Simulation summary

| Compound | Symmetry | System | Method | Remark | Result |
|---|---|---|---|---|---|
| monoclinic Mg3Cd2Zn2O7 | #8 | neutral zinc vacancy (V_Zn) (site 1 of 2), 42-atom cell, from the pure elements | BEEF-vdW | doubtful: it includes the strain energy of another functional's geometry | defect formation energy 5.81 eV |
| orthorhombic Ti2MoAl3 | #65 | - | HSE06 | doubtful: it includes the strain energy of another functional's geometry | formation energy -0.39 eV per atom |